First-principles data

Q: What does rSCAN give for cubic MgAl (space group Fd-3m, no. 227) (remark: doubtful: it includes the strain energy of another functional's geometry)?
A: The ΔE<sub>f</sub> is 0.05 eV atom⁻¹.

Q: What does GGA-PBEsol give for orthorhombic ordered HfTa<sub>0.5</sub>Nb<sub>0.5</sub>N<sub>2</sub> (space group Pmm2, no. 25) (remark: doubtful)?
A: The ΔE<sub>f</sub> is -1.57 eV atom⁻¹.